DFT results

r2SCAN meta-GGA run on RbK2Cu3P2 in R-3m finished: average volume of rubidium atoms by Bader partitioning = 28.1 Å3, average volume of potassium atoms by Bader partitioning = 20.5 Å3, average volume of copper atoms by Bader partitioning = 19.2 Å3, average volume of phosphorus atoms by Bader partitioning = 31.3 Å3
r2SCAN+rVV10 run on Ba2ZnGaN in P2_1/m, no. 11 finished: average volume of barium atoms by Bader partitioning = 29.1 Å3, average volume of zinc atoms by Bader partitioning = 21.9 Å3, average volume of gallium atoms by Bader partitioning = 36.8 Å3, average volume of nitrogen atoms by Bader partitioning = 18.1 Å3
r2SCAN meta-GGA run on Sr3Ni2Zn2As4 in P-3m1 finished: average volume of strontium atoms by Bader partitioning = 18.9 Å3, average volume of nickel atoms by Bader partitioning = 18.5 Å3, average volume of zinc atoms by Bader partitioning = 15.2 Å3, average volume of arsenic atoms by Bader partitioning = 29.0 Å3
r2SCAN meta-GGA run on HoPt2Si2 in P4/nmm, no. 129 finished: average volume of holmium atoms by Bader partitioning = 15.5 Å3, average volume of platinum atoms by Bader partitioning = 23.5 Å3, average volume of silicon atoms by Bader partitioning = 11.2 Å3
r2SCAN meta-GGA run on Y4GaPS2 in P2/m finished: average volume of yttrium atoms by Bader partitioning = 15.7 Å3, average volume of gallium atoms by Bader partitioning = 32.2 Å3, average volume of phosphorus atoms by Bader partitioning = 30.7 Å3, average volume of sulfur atoms by Bader partitioning = 28.5 Å3
r2SCAN meta-GGA run on Ni2CuSn in Fm-3m, no. 225 finished: average volume of nickel atoms by Bader partitioning = 12.2 Å3, average volume of copper atoms by Bader partitioning = 11.7 Å3, average volume of tin atoms by Bader partitioning = 15.8 Å3
r2SCAN meta-GGA run on CoNi7 in P-6m2, no. 187 finished: average volume of cobalt atoms by Bader partitioning = 10.3 Å3, average volume of nickel atoms by Bader partitioning = 10.6 Å3
r2SCAN meta-GGA run on Sc3WB7 in Cmcm, no. 63 finished: average volume of scandium atoms by Bader partitioning = 9.9 Å3, average volume of tungsten atoms by Bader partitioning = 13.1 Å3, average volume of boron atoms by Bader partitioning = 10.3 Å3
r2SCAN meta-GGA run on Tl2Ba2O5 in Pnma, no. 62 finished: average volume of thallium atoms by Bader partitioning = 18.7 Å3, average volume of barium atoms by Bader partitioning = 24.7 Å3, average volume of oxygen atoms by Bader partitioning = 15.7 Å3
r2SCAN meta-GGA run on Ni5RhGa2 in Pbam, no. 55 finished: average volume of nickel atoms by Bader partitioning = 11.2 Å3, average volume of rhodium atoms by Bader partitioning = 15.3 Å3, average volume of gallium atoms by Bader partitioning = 10.9 Å3
r2SCAN+rVV10 run on NaCl5 in Cm, no. 8 finished: average volume of sodium atoms by Bader partitioning = 9.3 Å3, average volume of chlorine atoms by Bader partitioning = 29.4 Å3
r2SCAN meta-GGA run on Ga27As26N in P1 finished: average volume of gallium atoms by Bader partitioning = 16.3 Å3, average volume of arsenic atoms by Bader partitioning = 28.5 Å3, average volume of nitrogen atoms by Bader partitioning = 16.2 Å3